Simulation summary

MgIrNiGa (F-43m) / DFT (LDA) / density of states N(E) averaged over approximately E_F ± 0.2 eV 0.421 states/eV per atom / avg. Fermi velocity v_F 5.279 10⁵ m/s / G_VRH 45.97 GPa / Young's modulus E in the Hill approximation 127.3 GPa / elastic stiffness constant C11 200.0 GPa / elastic stiffness constant C12 175.2 GPa
Ti4PtAl5 (P4/mmm) / TPSS / density of states N(E) averaged over approximately E_F ± 0.2 eV 0.727 states/eV per atom
YAu2SnAl (P4/nmm) / MS-B86bl (remark: doubtful) / density of states N(E) averaged over approximately E_F ± 0.2 eV 0.275 states/eV per atom
Lu4PdPtN4 (Cmmm) / TASK / density of states N(E) averaged over approximately E_F ± 0.2 eV 0.049 states/eV per atom
CoPtNiSi3 (Pmm2) / DFT (r2SCAN) / density of states N(E) averaged over approximately E_F ± 0.2 eV 0.517 states/eV per atom
Pt7In (Fm-3m), in the unit cell of Hg7In / MS1 / density of states N(E) averaged over approximately E_F ± 0.2 eV 2.200 states/eV per atom
Pd2CoNiGe2 (P-4m2) / DFT (LDA) / density of states N(E) averaged over approximately E_F ± 0.2 eV 0.427 states/eV per atom
Cu7Sn3 (C2/m), -1.5% strain applied along the [001] axis / DFT (r2SCAN) / density of states N(E) averaged over approximately E_F ± 0.2 eV 0.301 states/eV per atom